Simulation summary

DFT-PBEsol predicts that the TaVH (010) surface (Cm) (4.8-Å-thick slab) has an E_surf of 2.85 J/m^2.
DFT-PBEsol predicts that Ca₄As₂Se (P-6m2) has an elastic stiffness constant C33 of 59.22 GPa, an elastic stiffness constant C44 of 9.49 GPa and a frequency of the highest optical mode at Γ in the computed cell of 257.2 cm⁻¹.
DFT-PBE predicts that MgCd2Zn3O6 (P31m) has a V/N of 13.7 A^3/atom.
PET-MAD-S 1.6 (machine-learned potential) predicts that the Ta₂Nb₂Mo₂C₃ (001) surface (C2/m) (14.0-Å-thick slab) has an E_surf of 2.49 J/m^2.
DFT-HSE06 gives ordered NaAl₀.₅Ga₀.₅Si₂O₆ (C2) a calculated bandgap of 6.50 eV.
DFT-PBEsol gives Si4CGe3 (Amm2) a density of states within about 0.4 eV of the Fermi energy of 0.151 states/eV per atom.
DFT-PBEsol predicts that the (11-20) surface of KTlBr2 (P-3m1) (9.0 Å film) has an E_surf of 0.18 J/m^2.
PET-OMAD-S+D3(BJ) (machine-learned potential) gives WMo₂S₂Se₄ (Cm) a V/N of 17.9 A^3/atom.
DFT (LDA) predicts that N(S) (next to 3 Ti) in TiMoS₄ (P-6m2) (sublattice concentration 1/16) (remark: doubtful: the average over energy may be far from the value at the Fermi level itself, and can even change the other way) has a density of states within about 0.4 eV of the Fermi energy of 0.196 states/eV per atom.
DFT-PBE gives the CuPt-ordered Ga₀.₅Al₀.₅As (11-20) surface (6.0-Å-thick slab) (remark: doubtful: it includes the strain energy of another functional's geometry) an E_surf of 0.68 J/m^2.
PW91 gives SnSi3 (P3m1) (remark: doubtful: it includes the strain energy of another functional's geometry) a formation energy of 0.15 eV/atom.
DFT (LDA) predicts that the TiGeSi (010) surface (C2/c) (12.5-Å-thick slab) has a density of states within about 0.2 eV of the Fermi energy of 0.505 states/eV per atom.
DFT-PBEsol predicts that the Ba₂CaB₂O₆ (100) surface (C2/m) (4.2-Å-thick slab) has an electron affinity (EA) of 1.41 eV.
DFT-PBEsol gives the MnFe₂Co (11-20) surface (P3m1) (3.7-Å-thick slab) (remark: doubtful) a mean nearest-neighbour distance of 2.245 Å, a slab thickness d between the centres of the outermost atoms of 2.288 Å and a shortest interatomic distance of 2.112 Å.
DFT-PBE gives Ga(Ge) (site 3 of 6) in ordered Sn₀.₁Ge₀.₆Si₀.₃ (R3m) (sublattice concentration 1/18) (remark: doubtful: it relaxed to a cell whose proportions differ from the given one's by over 8%) a ΔE_sub of 0.07 eV.
HSE06@PBE predicts that a sheet of WSeTe (P63mc) (3 layers) (remark: doubtful: the step to a band edge, which was taken from another method's bands, may not hold here) has a calculated minimum direct band gap of 0.720 eV.
DFT-PBEsol predicts that neutral Vac(Al) in InAlS₃ (R3c) (30-atom supercell, referenced to the pure elements) (remark: doubtful: it includes the strain energy of another functional's geometry) has a defect formation enthalpy ΔH_f of 5.86 eV.
DFT-r2SCAN gives Al(Si) in 3C-silicon carbide (sublattice concentration 1/16) (remark: doubtful: it includes the strain energy of another functional's geometry) a ΔE_sub of 1.71 eV.
DFT-PBEsol gives the Cu₄TiS₄ (001) surface (I-42m) (20.9-Å-thick slab) an electron affinity (EA) of 4.70 eV.
DFT (LDA) predicts that the (10-10) surface of BaCu (P63/mmc) (11.7 Å film) has a density of states within about 0.2 eV of the Fermi energy of 0.650 states/eV per atom.
DFT-PBEsol gives the (100) surface of IrSbTe (Pca21) (9.6 Å film) a mean nearest-neighbour distance of 2.575 Å, a slab thickness d between the centres of the outermost atoms of 7.960 Å and a shortest interatomic distance of 2.530 Å.
DFT-PBE predicts that the bcc tungsten (111) surface (3.6-Å-thick slab) (remark: doubtful: it includes the strain energy of another functional's geometry) has an E_surf of 3.63 J/m^2. Measurements on W (Im-3m) find a mean surface energy of 2.9 J/m².
SevenNet-0 (machine-learned potential) predicts that the marcasite-type osmium diantimonide (100) surface (14.9-Å-thick slab) has an E_surf of 1.60 J/m^2.
DFT-PBE predicts that TiMoC₂ (R-3m) has a density of states within about 0.2 eV of the Fermi energy of 0.340 states/eV per atom and a mean magnitude of the group velocity on the Fermi surface of 5.118 10⁵ m/s.